Simulation summary

Calculations on the (010) surface of Ba3Sr2Pd [Immm] (9.3 Å film) with DFT (PBEsol) yield a work function of 2.4 eV.
With r²SCAN+rVV10, we obtain for MgIrLiZn [F222] a density of states within about 0.4 eV of the Fermi level of 0.303 states/eV per atom.
Calculations on Sc substituting for W in WV2O6 [P42/mnm] (1 in 4) with hybrid DFT (HSE06) yield a density of states within about 0.4 eV of the Fermi level of 0.002 states/eV per atom, a net spin moment of the cell of 13 μB and a largest spin moment on one atom of 1.637 μB.
Calculations on neutral Ge$_{\mathrm{Sn}}$ (next to 3 Ge and 1 Sn) in Sn$_{2}$Ge$_{5}$ [P$\bar{1}$] (28-atom host supercell, Sn-rich regime) with PET-OMat-S (machine-learned potential) yield a defect formation energy of -0.1 eV.
Calculations on Na$_{\mathrm{Hf}}$ in Hf$_{2}$TiInC [P2/m] (on 1 of 12 sublattice sites) with DFT (PBEsol) (remark: doubtful: it relaxed to a cell whose proportions differ from the given one's by over 8%) yield a substitution energy of 2.1 eV.
Calculations on neutral Al$_{\mathrm{Ga}}$ in PtGaAl$_{4}$ [Fddd] (24-atom simulation cell) with r²SCAN+SOC yield a density of states within about 0.4 eV of the Fermi level of 0.230 states/eV per atom.
Calculations on a (010) slab of SrPt$_{2}$InSb [P2$_{1}$/m] (9.0 Å thick layer) with hybrid DFT (HSE06) (remark: doubtful: it includes the strain energy of another functional's geometry) yield a surface energy of 0.8 J/m².
Calculations on a (0001) slab of D019 Co$_{3}$Pt (4.1 Å thick layer) with CHGNet 0.3.0 (machine-learned potential) yield a surface energy of 1.2 J/m².
With hybrid DFT (HSE06), we obtain for the (100) surface of CaZn2GaAl [Imm2] (8.1 Å film) a work function of 3.9 eV.
Calculations on Al$_{\mathrm{Sn}}$ in NiSn$_{4}$ [P4/nbm] (dopant: Al, 3.12%) with DFT (PBEsol) (remark: doubtful) yield a density of states within about 0.4 eV of the Fermi level of 0.431 states/eV per atom.
Calculations on Li$_{2}$Mg$_{2}$BiAs [P$\bar{4}$m2] with PET-OMAD-S (machine-learned potential) yield a bulk modulus of 38 GPa.
With HSEsol, we obtain for a neutral Nb vacancy (14-fold site) in Nb6CP2 [C2/m] (27-atom cell) a density of states within about 0.4 eV of the Fermi level of 0.375 states/eV per atom.
Calculations on Ni substituting for Co in Li2CoCrO4 [P2/m] (1 in 8) with hybrid DFT (HSE06) yield a net spin moment of the cell of 1 μB and a largest spin moment on one atom of 2.816 μB.
With DFT (PBEsol), we obtain for neutral V$_{\mathrm{Sn}}$ (site 1 of 2) in Sn$_{4}$PtS$_{10}$ [P$\bar{3}$m1] (45-atom cell, μ$_{i}$ = μ$_{i}$(pure element)) (remark: doubtful: it includes the strain energy of another functional's geometry) a defect formation energy of 5.5 eV.
With DFT (PBEsol), we obtain for Ta$_{2}$NbVN$_{4}$ [P$\bar{6}$m2] an energy of formation of -1.3 eV per atom.
Calculations on ordered Mg$_{0.4}$Cd$_{0.4}$Hg$_{0.2}$S [Cm] with DFT (PBEsol) yield a volume of 24 Å³ per atom.
Calculations on neutral V$_{\mathrm{C}}$ in Zr$_{4}$CO [Pnc2] (24-atom cell, μ$_{i}$ = μ$_{i}$(pure element)) with DFT (r2SCAN) yield a defect formation energy of 1.9 eV.
With r²SCAN+D3(BJ), we obtain for neutral V$_{\mathrm{S}}$ (site 3 of 3) in NbWS$_{3}$Te [Pm] (36-atom simulation cell) a density of states within about 0.4 eV of the Fermi level of 0.413 states/eV per atom.
Calculations on a (10$\bar{1}$1) slab of VW$_{8}$Mo$_{4}$ [R$\bar{3}$m] (3.8 Å thick layer) with DFT (PBEsol) yield a density of states within about 0.2 eV of the Fermi level of 1.181 states/eV per atom.
Calculations on Fe6Ga2Al [C2/m] with hybrid DFT (HSE06) yield a density of states within about 0.4 eV of the Fermi level of 0.251 states/eV per atom, a spin polarisation near the Fermi level of -22.60 % and a largest spin moment on one atom of 2.914 μB.
With DFT (r2SCAN), we obtain for neutral O$_{\mathrm{i}}$ in Na$_{3}$Ba$_{3}$SbBi$_{2}$ [P31m] (27-atom cell, μ$_{i}$ = μ$_{i}$(pure element)) a defect formation energy of -2.4 eV.
Calculations on stannite copper cadmium tin sulfide [I$\bar{4}$2m] with HISS (remark: doubtful) yield a calculated widest gap near the Fermi level of 1.548 eV. When it is measured, the band gap is 1.4 eV (tetragonal).
With SevenNet-0 (machine-learned potential), we obtain for HfNiGe [P6$_{3}$mc] a volume of 16 Å³ per atom.
Calculations on LaPt$_{2}$Ge [Pnma] with vdW-DF3-opt2 yield a density of states within about 0.4 eV of the Fermi level of 0.366 states/eV per atom.